1. Tl2ZrCl4IBr in Cm: DFT-PBEsol formation energy -1.41 eV atom⁻¹
2. Ge2SO3 in P2_1: r2SCAN+rVV10 formation energy -1.40 eV atom⁻¹
3. CrFe4Pt in F-43m: rVV10 (remark: doubtful) formation energy -0.03 eV atom⁻¹
4. Sc3InS6 in R3: DFT (LDA) formation energy -1.76 eV atom⁻¹
5. CaLaTi4Ir6 in I4/mmm: LAK (remark: doubtful: it includes the strain energy of another functional's geometry) formation energy -0.90 eV atom⁻¹
6. ZnGa2S4 in I-42m: SCAN+rVV10 (remark: doubtful: it includes the strain energy of another functional's geometry) formation energy -0.88 eV atom⁻¹
7. Au4Al3 in I4/mmm: PET-OMat-S (machine-learned potential) formation energy -0.38 eV atom⁻¹
8. Ba2RuZnN in P4/mmm: DFT-PBEsol formation energy -0.29 eV atom⁻¹
9. CsCa4P2As in P4/mmm: r2SCAN+D3(BJ) formation energy -1.09 eV atom⁻¹
10. TaNi2 in Fd-3m: PET-OMat-S (machine-learned potential) formation energy -0.22 eV atom⁻¹
11. Hg5S3Te2 in R3m: GAM formation energy 0.04 eV atom⁻¹
12. MgLu2SiO6 in I4/m: LAK (remark: doubtful: it includes the strain energy of another functional's geometry) formation energy -3.34 eV atom⁻¹